At the HSE06-D3//r2SCAN+rVV10 level, XeF2/α-quartz SiO2(0001), geminal silanol density 9.7 nm⁻² (coverage 0.70 × 10¹⁴ cm⁻², molecular state) (remark: the same calculation in r2SCAN+rVV10 missed its lab check) shows an energy of adsorption, negative when adsorption is favorable of -0.31 eV.
At the ωB97M-V/C-PCM//B3LYP-D4 level, the aqueous oxidation of the Si-H bond of Si(OSiH3)3-H (a cluster model of silicon's native oxide) by peracetic acid with HF (3 further explicit waters, etchant at 1 mol/L, its parts already together, multistep oxidation) (remark: this method missed its lab check) shows a largest free energy barrier at 25 °C measured from the reactants or any preceding minimum of 121.9 kJ/mol and a base-10 logarithm of the per-bond Eyring rate in s⁻¹ at 25 °C and a pre-associated etchant concentration of 1 mol L⁻¹ of -8.6.
According to HSE, Y-site Ta in rhombohedral YOF in R-3m, #166 has a zero-phonon line for hole capture in charge state +1 of 4.60 eV, a structural relaxation energy after a defect of charge +1 captures a hole of 1.35 eV, a ⟨ħω⟩ (h⁺ capture, initial q = +1) of 70 meV, a lower bound on the Huang–Rhys factor S for hole capture in charge state +1 of 19.2, a classical barrier for nonradiative hole capture in charge state +1 of 1.96 eV and an Eem (radiative h⁺ capture, initial charge +1) of 3.25 eV.
According to DD-r2SCAN, the H-Ga pair (H_i–Ga_Sn) in rutile SnO2 in P4_2/mnm, #136 (lowest formation energy configuration for each q) (remark: the supercell may bias an open shell's anisotropy; not checked against measurements) has a sensitivity of the defect formation energy to biaxial tensile strain in the (001) plane, charge state +1, electron chemical potential at the VBM of -6 meV/%, a strain derivative of the defect formation energy for uniaxial stress along [100] (tensile strain positive), charge state +1, EF at the VBM, minimum over defect orientations of -23 meV/% and a max ∂E_form/∂ε for [100] uniaxial stress, tension positive, maximum taken over orientations, charge state q = +1, εF = VBM of 21 meV/%.
According to r2SCAN on PBEsol geometries, chemical (antisite) disorder in NbSi2 in P6_222, #180 (long-range atomic order 0.76, ordered limit 1, random limit 0) has a rough proportion of the projected density of states (PDOS) at the Fermi energy due to niobium of 80 % and a rough proportion of the projected density of states (PDOS) at the Fermi energy due to silicon of 20 %.
At the r²SCAN level, the bcc W(110) / 6 atomic planes of rock-salt TiN(001) / bcc W(110) junction (listed from the bottom up, matched at 15:12:15 surface cells, strained by up to 2.2%, each crystal's close-packed rows turned from the last one's by 8° then 8°) (remark: this method missed its lab check; an idealized interface) shows an interfacial adhesion energy of the top W on TiN of 2.49 J/m2.
According to PBE0-D3(BJ), gaseous AsI3 has a μ of 0.71 D, a HOMO energy level of -7.53 eV, a calculated E_gap (HOMO-LUMO) of 4.50 eV, a ZPE correction to the electronic energy of 5.5 kJ/mol, an absolute entropy at 298 K (standard state) of 380 J/(mol K) and a harmonic wavenumber of the strongest infrared band of 236 cm-1.
According to ωB97X-D3(BJ), gaseous AsEt⁺ (doublet, cation of: ethylarsenic) has a centre-to-ligand As–C distance of 1.868 Å.
At the CCSD(T)//PBE0-D3(BJ) level, the gas-phase reaction PMe2(NEt2) → PMe2 + NEt2 (remark: not checked against measurements) shows a BDE_298 of 288.5 kJ/mol.
According to LAK ΔSCF on r2SCAN geometries, an O atom (of a hydroxyl; neighbours In at 2.24 Å (which has 5 O), In at 2.28 Å (6 O), In at 2.40 Å (5 O); H at 0.973 Å; 0.97 Å from the defect) at interstitial H (charge -1; as a hydroxyl; nearest metals Zn at 2.4 Å, Zn at 2.6 Å, In at 2.8 Å, In at 2.8 Å and In at 2.9 Å) in amorphous InGaZnO4 (remark: a learned potential made the glass; it may ionize in a larger cell; metals trap two of the electrons, and in HSE06 such forms are almost never as stable as charge +1; without the cell's charged background, about 0.2 eV higher per unit of positive charge) has an O 1s core-level shift (CLS) from the mean O binding energy in the pristine film of 0.97 eV.
According to r2SCAN-D4//ωB97X-D3(BJ), gaseous WO2Br2 (name: dibromodioxotungsten) (remark: not checked against measurements) has a first vertical ionization energy of 10.89 eV, an adiabatic ionization energy (AIE) of 10.97 eV, a vertical electron affinity (VEA) of 1.55 eV, an EA_adiab of 2.11 eV and a negative-ion vertical detachment energy of 2.68 eV.
According to r2SCAN with HSE06 band edges, Al-site Co in Al7GaN8 in Cm, #8 (ordered alloy, Wyckoff position 2a, coordinated by 4 N at an average distance of 1.90 Å) (remark: this method missed its lab check on levels) has a zero-phonon line (ZPL) for electron capture at q = 0 of 2.84 eV, a lattice relaxation energy for electron capture by the 0 charge state of 0.57 eV, a mean phonon energy Eph for capture of an electron by the 0 charge state of 87 meV, a lower bound on the electron–phonon coupling strength (Huang–Rhys S) for electron capture at defect charge 0 of 6.5, a classical energy barrier to non-radiative electron capture by the defect in charge state 0 of 2.28 eV and a free-to-bound emission linewidth at 300 K (electron capture in charge state 0) of 0.54 eV.
At the CCSD(T)//ωB97X-D3(BJ) level, gaseous TiBr4 (name: titanium tetrabromide) (remark: not checked against measurements; a large triples correction) shows a vertical electron affinity (VEA) of 2.33 eV, an EA_adiab of 2.80 eV and a negative-ion vertical detachment energy of 3.09 eV.
At the r2SCAN-D4//ωB97X-D3(BJ) level, the WCl5⁻ + NCO channel of dissociative attachment to WCl5(NCO) in the gas phase (remark: not checked against measurements) shows a thermodynamic threshold (T = 0 K) of -0.22 eV.
At the TASK level, H_i near the a-ZrO2/a-Al2O3 interface (host a-Al2O3, depth from interface 1: 2.2 Å, bonded neighbors: 1 O at q = +1, 1 Al at q = -1) (remark: one site in one model; a metastable level in HSE06; the H stays a proton, with its electrons on the stack's own atoms; the same calculation in HSE06 missed its lab check) shows a +1/0 CTL referenced to the VBM of amorphous ZrO2 of 4.38 eV and a 0/-1 CTL referenced to the VBM of amorphous ZrO2 of 3.46 eV.
At the r2SCAN with semicore states level, a Ga atom (bonded to 4 O at 1.81 to 1.93 Å) in amorphous 2:2:1 indium-gallium-zinc oxide (quenched, defect-free, sample ID 1) (remark: such values missed their lab check; a learned potential made the glass) shows a quadrupole interaction constant C_Q of the ⁷¹Ga nucleus of 26.2 MHz.